DFT results

amorphous In-Zn oxide (In:Zn = 1:2), H atom (neighbours Zn at 1.67 Å (which has 3 O), Zn at 1.83 Å (3 O); nearest O at 2.87 and 3.06 Å) at an O vacancy holding one H (charge +1; as H on metal; the missing O was bonded to 4 Zn; nearest metals Zn at 1.9 Å, Zn at 1.9 Å, Zn at 2.4 Å, Zn at 3.1 Å and Zn at 3.2 Å) / LAK on r2SCAN geometries (remark: such values missed their lab check, which had only other elements; a learned potential made the glass) / ²H quadrupole coupling constant C_Q: 0.057 MHz / quadrupole asymmetry parameter η: 0.34
diffusion of the interstitial C along the coincidence interface of C54 TiSi2(001) with Si-terminated 3C-SiC(111), surface cells 3:7, twist θ = 10.7°, ε(SiC) = 1.6% and 1%, a < b < c / DFT-PBEsol (remark: the same calculation in r2SCAN missed its lab check; an idealized interface) / migration energy barrier in the [110] direction: 1.83 eV / migration energy in the plane, orthogonal to [110]: 1.83 eV / lowest-direction migration energy relative to bulk: 0.89 eV / migration barrier in the easiest direction minus the bulk's, plus the segregation energy: -0.61 eV
orthorhombic TiSi (titanium monosilicide) (#62), bromine trapped by the titanium vacancy, Br with 4 Si and 4 Ti neighbours, host Si off its lattice sites, vacancy formation included, Br from HBr releasing H2, μ_Ti from elemental Ti / PBEsol on rescaled r2SCAN geometries (remark: not checked against measurements) / solution energy E_sol excluding zero-point energy: 5.20 eV / solution energy E_sol with r²SCAN ZPE: 5.20 eV
GaAs(110) passivated with one OH group on every outermost Ga and one H atom on every outermost As, gain peak (mostly the O-H stretch of OH bonded to Ga) in the infrared difference spectrum (after less before, reacting groups only, field normal to the surface, 20 cm-1 line width) of the step O-H* + SiMe3(NMe2) → O-SiMe3* + HNMe2, cell covering 1.4 square nanometres / r2SCAN+rVV10 (remark: the product may have lower forms) / harmonic frequency: 3727 cm^-1
monoclinic zirconium oxide, hafnium–titanium defect pair (HfZr–TiZr), charge -1, spin 1/2, about C1 symmetry, nucleus: O with 2 Zr at 2.04 to 2.06 Å and 1 Ti at 2.06 Å, 2.06 Å from the atom with the most spin / r2SCAN on HSE06 geometries (remark: in a test radical the isotropic part was over 25% off the all-electron value) / Fermi contact hyperfine coupling a_iso of ¹⁷O: 2.79 MHz / anisotropic ¹⁷O hyperfine coupling constant b (A∥ = a + 2b): -1.19 MHz
bare w-ZnO(10-10), Si atom (in H4Si2; bonded to 2 H and Si, and to O of the surface; one of 2 alike) of reacted Si2H6 (split into H4Si2 (on O and Zn) and 2 × H (on Zn)), adsorbate coverage of 0.75 per nm² / PBEsol ΔSCF on r2SCAN+rVV10 geometries (remark: its lab check passed, but had no case like this; other products may be lower) / Si 2p3/2 core ionization energy (relative to the vacuum level of the surface with no adsorbate, calibrated using one experimental peak): 106.36 eV
hydrogen-passivated Si(100)-2×1 surface with one hydrogen atom on each dimer atom, etch step (*Si)2(*SiH)SiF + HF(g) → (*Si)(*SiH)SiF2 + *SiH (HF breaking the Si-Si back bond; doped with P; P in place of a subsurface Si, two bonds from the site), computational cell spanning 1.18 nm² in the surface plane / HSE06-D3(BJ)//r2SCAN+rVV10 (remark: not checked against measurements; a state is metallic, and so sensitive to the k-mesh; its electronic state is in doubt) / reactant adsorption energy (negative if bound): -0.34 eV / ΔE_rxn (separated reactants → product, best site found): -0.65 eV
Si-O bond rupture in the Si(CH2NH2)(OH)2-OSiH3 model cluster by acid hydrolysis with H3O⁺(aq), representing a low-k film or a silane monolayer, explicit solvation by 3 further H2O, 1 mol dm⁻³ etchant, by an associative mechanism / ωB97M-V/SMD//B3LYP-D4 (remark: this method missed its lab check) / log10 of the bimolecular Eyring rate constant per bond (L mol⁻¹ s⁻¹, 25 °C, dilute limit): 7.9
InGaZnO4 (amorphous, surface OH: 6.9 nm⁻²), band of the antisymmetric W-F stretch of F bonded to W (mixed with the W-O stretch of OH bonded to Ga and W; the lower in wavenumber of 2 such; one mode per cell) at the reacting site before the step O-WF5* + H2O → O-WF4(OH)* + HF (earlier: WF6 binds at O-H and loses F as HF), cell covering 1.2 square nanometres / DFT-PBEsol (remark: one small patch, and a learned potential made the glass) / average length of the stretching bonds: 1.914 angstrom
RuAl(110) with 1.0 Br per nm² on its terrace, etch step *RuBr + *Br → RuBr2(g) (the Ru is an adatom, and takes Br from the terrace), simulation cell with a 1.00 nm² cross-section parallel to the surface / RPBE//r2SCAN+rVV10 (remark: not checked against measurements; its electronic state is in doubt; r2SCAN+rVV10's magnetism here may be an artefact; the open-shell product is less sure) / reaction energy with the separated products as the final state: 3.85 eV / desorption energy of the gaseous reaction product: 3.55 eV
4H-carborundum (#186), boron–chlorine defect pair (BSi–ClC), 4H polytype, charge -1, spin 1/2, on the hexagonal site of C and the quasi-cubic site of Si, about C1 symmetry, nucleus: C with 4 Si at 1.83 to 1.90 Å, 1.83 Å from the atom with the most spin / PBEsol on HSE06 geometries / A_iso(¹³C): 19.0 MHz / dipolar part of the ¹³C hyperfine interaction, (A∥ − A_iso)/2: 2.02 MHz / Voronoi spin population of the atom: 0.032 electrons
bare GaN(10-10), ordered monolayer of the sulfonic acid C18H38O3S (R-SO3H → RSO3* + H*, R = octadecyl, H* on a surface anion), 2.43 molecules per nm², 2 per cell / rev-vdW-DF2 / tail gauche bond count: 0 per cell / average number of bonds to the surface: 2 per molecule / mean d(O_mol–Ga_surf): 1.99 angstrom